ordered CdS0.25Se0.75 [P3m1] by GGA-PBEsol -> ΔHf -0.57 eV per atom